Calculated properties

Si, N interstitial defect | HSE (remark: a lower state may be missing; this method missed its lab check) | (0/1+) donor level above the valence band 0.50 eV | (0/1+) donor level below the conduction band 0.64 eV | (1-/0) acceptor level above the valence band 0.84 eV | (1-/0) acceptor level below the conduction band 0.30 eV; vs observed: Si (Fd-3m): defect level below the conduction band 0.142 eV (for N, donor, implanted at 625 C, possibly interstitial N), defect level below the conduction band 0.142 eV (for N, donor, ion implanted at 625 C, possibly interstitial N)
Be_Sn point defect in suspended monolayer 1T-SnS2 | HSE (remark: the same atoms are lower as another defect; a charge is only barely stable; such values missed their lab check) | (1+/2+) double donor level above the valence band 0.84 eV | (1+/2+) double donor level below the conduction band 1.68 eV | vacuum-referenced (+2/+1) charge transition level -6.60 eV | (0/1+) donor level above the valence band 0.89 eV | (0/1+) donor level below the conduction band 1.63 eV | vacuum-referenced (+1/0) charge transition level -6.55 eV
MgAl2O4 spinel (Fd-3m), Ga on Mg's site | DD-RSH-CAM (remark: a lower state may be missing; the host's gap may be too wide; this method missed its lab check) | (1-/1+) transition level above the valence band 8.04 eV | (1-/1+) transition level below the conduction band 1.19 eV
4H-SiC (P63mc), Au atom occupying a Si lattice site, in its lowest form at each charge | r²SCAN (remark: not checked against measurements) | (0/1+) donor level above the valence band 0.34 eV | pressure coefficient of the (+1/0) charge transition level with respect to the valence band edge 4 meV/GPa | pressure coefficient of EC − ε(+1/0) -2 meV/GPa
Mo_i in amorphous HfSiO4, mean over cells' lowest sites | r2SCAN+rVV10 on r2SCAN geometries (remark: not checked against measurements; a learned potential made the glass; charge or spin leaves the guest in some cells) | (0/1+) donor level above the valence band 3.60 eV
Sn on Se's site in free-standing monolayer SnSe (puckered) | r2SCAN+rVV10 + SOC (remark: an unsure charge correction; such values missed their lab check) | (0/2+) transition level above the valence band 0.10 eV | (0/2+) transition level below the conduction band 1.20 eV | vacuum-referenced (+2/0) charge transition level -4.55 eV
I_Te in free-standing monolayer 2H-MoTe2 | dielectric-dependent range-separated hybrid r2SCAN (remark: such values missed their lab check) | (0/1+) donor level above the valence band 1.10 eV | (0/1+) donor level below the conduction band 0.81 eV | vacuum-referenced (+1/0) charge transition level -4.30 eV | (1-/0) acceptor level above the valence band 1.65 eV | (1-/0) acceptor level below the conduction band 0.25 eV | vacuum-referenced (0/-1) charge transition level -3.75 eV
alpha-Al2O3 (R-3c), B atom occupying an O lattice site | G₀W₀@r2SCAN + r2SCAN relaxation energies (remark: the host's gap may be too narrow; not converged with the cell's size; not checked against measurements) | (1-/0) acceptor level above the valence band 5.76 eV | (2-/1-) double acceptor level above the valence band 7.11 eV
diamond-cubic Ge (Fd-3m), interstitial C, net spin 0 μB at charge 0 and 1 μB at charge -1 | HSE (remark: the spin is unsure) | (1-/0) acceptor level above the valence band 0.56 eV | (1-/0) acceptor level below the conduction band 0.23 eV
α-Si3N4 (P31c), Ti interstitial defect | DD-RSH-CAM (remark: a lower state may be missing; less sure for a partly filled d or f shell; a charge may not be stable; the carriers may be the host's own; this method missed its lab check) | (4-/3-) transition level above the valence band 7.03 eV | (4-/3-) transition level below the conduction band 0.22 eV
baddeleyite-type HfO2, Na atom occupying a Hf lattice site, net spin 1 μB at charge 0 and 0 μB at charge -1, in a metastable form at charge -1 | HSE | (1-/0) acceptor level above the valence band 1.55 eV | (1-/0) acceptor level below the conduction band 4.17 eV
beta-Ga2O3, O interstitial next to an O interstitial, in its lowest form at each charge | HSE (remark: not checked against measurements) | (2-/0) transition level above the valence band 2.89 eV | pressure coefficient of the (0/-2) charge transition level with respect to the valence band edge -10 meV/GPa | pressure coefficient of EC − ε(0/-2) 57 meV/GPa
interstitial W inside the layer in free-standing monolayer 2H-WTe2 | r2SCAN+rVV10 (remark: such values missed their lab check) | (0/1+) donor level above the valence band 0.17 eV | (0/1+) donor level below the conduction band 1.00 eV | vacuum-referenced (+1/0) charge transition level -4.71 eV | (1-/0) acceptor level above the valence band 1.21 eV | (1-/0) acceptor level below the conduction band -0.03 eV | vacuum-referenced (0/-1) charge transition level -3.67 eV
AlN, Y atom occupying an Al lattice site next to an Al vacancy, net spin 2 μB at charge +1 and 3 μB at charge 0, in a metastable form at charge 0 | HISS (remark: the same atoms are lower as another defect; this method missed its lab check) | (0/1+) donor level above the valence band 3.86 eV | (0/1+) donor level below the conduction band 2.76 eV
extra Sb atom in porous organosilicate dielectric (SiCOH) with 2 CH3 : 3 Si, mean over cells' lowest sites | r²SCAN (remark: not checked against measurements; the glass is a bond-switching model) | (1+/2+) double donor level above the valence band 0.29 eV | (0/1+) donor level above the valence band 2.34 eV | (1-/0) acceptor level above the valence band 4.78 eV
rhombohedral YOF (R-3m), Gd on Y's site | HSE (remark: the host's gap may be too narrow; 4f levels left out) | (2+/3+) triple donor level above the valence band 0.46 eV | (2+/3+) triple donor level below the conduction band 6.17 eV
Br_S point defect in suspended monolayer 1T-ZrS2 | rev-vdW-DF2 (remark: a shallow level, mostly set by the cell's size; depends on the cell's size; such values missed their lab check) | (0/1+) donor level above the valence band 0.94 eV | (0/1+) donor level below the conduction band 0.20 eV | vacuum-referenced (+1/0) charge transition level -5.66 eV
HfZrO4 (Cmmm), N on O's site, on the 4g site with 1 Hf + 2 Zr neighbours at a mean 2.10 Å | DD-RSH-CAM (remark: this method missed its lab check) | (1-/0) acceptor level above the valence band 2.76 eV | (1-/0) acceptor level below the conduction band 3.69 eV
one additional Cu atom in an sp²-bonded amorphous BN network, mean over cells' lowest sites | PBEsol on r2SCAN geometries (remark: not checked against measurements; the glass is a bond-switching model; the guest binds to a flaw of the glass in some cells; a charge between them is left out, as it didn't stay on the guest) | (1-/1+) transition level above the valence band 1.36 eV
InGaZnO4 (P2/m), interstitial F, with its cations ordered, in its lowest form at each charge | DD-r2SCAN (remark: the same atoms are lower as another defect; not checked against measurements) | (0/1+) donor level above the valence band 0.99 eV | pressure coefficient of the (+1/0) charge transition level with respect to the valence band edge -20 meV/GPa | pressure coefficient of EC − ε(+1/0) 43 meV/GPa
monoclinic ZrO2, Zr vacancy, net spin 0 μB at charge -2 and 1 μB at charge -3, in a metastable form at charge -3 | HISS (remark: one charge is never the lowest (negative U); this method missed its lab check) | (3-/2-) triple acceptor level above the valence band 2.90 eV | (3-/2-) triple acceptor level below the conduction band 3.24 eV
α-quartz GeO2 (P3121), interstitial Mg | r2SCAN with HSE06 band edges (remark: a lower state may be missing; the host's gap may be too narrow; the carriers probably lie mostly on the host's atoms) | (0/2+) transition level above the valence band 3.96 eV | (0/2+) transition level below the conduction band 1.52 eV
rhombohedral GeTe, Ga atom occupying a Ge lattice site | DD-RSH-CAM + a hydrogenic model with r2SCAN's band mass (remark: spin-orbit coupling matters here, and is left out; this method missed its lab check) | (1-/0) acceptor level above the valence band 0.00 eV | (1-/0) acceptor level below the conduction band 0.55 eV
Mg_B defect in a freestanding h-BN monolayer | r2SCAN+rVV10 + SOC (remark: such values missed their lab check) | (0/1+) donor level above the valence band -0.30 eV | vacuum-referenced (+1/0) charge transition level -6.34 eV | (1-/0) acceptor level above the valence band 1.60 eV | vacuum-referenced (0/-1) charge transition level -4.44 eV
S adsorbed on free-standing single-layer 2H-WSe2 | HSE (remark: the same atoms are lower as another defect; such values missed their lab check) | (1-/0) acceptor level above the valence band 2.34 eV | (1-/0) acceptor level below the conduction band -0.26 eV | vacuum-referenced (0/-1) charge transition level -3.14 eV
N on O's site in amorphous In-Zn oxide (In:Zn = 5:1), at an O site originally bonded to In at 2.04 Å, In at 2.11 Å, In at 2.15 Å | r²SCAN (remark: a learned potential made the glass; not checked against measurements, and a related check on crystals missed; one site in one model) | (1-/1+) transition level above the valence band 0.35 eV
tetragonal BaTiO3 (P4mm), interstitial H | r2SCAN with HSE06 band edges + a hydrogenic model with r2SCAN's band mass (remark: the perfect host is probably unstable at 0 K; a lower state may be missing; the host's gap is unsure) | (0/1+) donor level above the valence band 3.31 eV | (0/1+) donor level below the conduction band 0.00 eV
Zn_Mo in free-standing monolayer 2H-MoS2 | r2SCAN+rVV10 (remark: such values missed their lab check) | (2-/1-) double acceptor level above the valence band 2.10 eV | (2-/1-) double acceptor level below the conduction band -0.33 eV | vacuum-referenced (-1/-2) charge transition level -4.06 eV
interstitial Cd impurity in carbon-doped silicon oxide (SiCOH) with 2 CH3 per 3 Si, mean over cells' lowest sites | r2SCAN+rVV10 on r2SCAN geometries (remark: not checked against measurements; the glass is a bond-switching model) | (1+/2+) double donor level above the valence band 1.73 eV | (0/1+) donor level above the valence band 2.17 eV
cubic Y2O3 (Ia-3), Al on Y's site, in its lowest form at each charge | DD-r2SCAN (remark: not checked against measurements) | (1-/0) acceptor level above the valence band 6.08 eV | pressure coefficient of the (0/-1) charge transition level with respect to the valence band edge 21 meV/GPa | pressure coefficient of EC − ε(0/-1) 8 meV/GPa
ordered Ge0.25Si0.75 (P-4m2), Ca atom occupying a Ge lattice site, an ordered alloy | HSE (remark: a charge may not be stable; may be too deep; this method missed its lab check) | (2-/1-) double acceptor level above the valence band 0.77 eV | (2-/1-) double acceptor level below the conduction band 0.15 eV
α-quartz SiO2 (P3221), Pd on Si's site, net spin 2 μB at charge 0 and 1 μB at charge -1, in a metastable form at charge -1 | r²SCAN (remark: the spin is unsure; a lower state was found; this method missed its lab check) | (1-/0) acceptor level above the valence band 2.38 eV | (1-/0) acceptor level below the conduction band 4.23 eV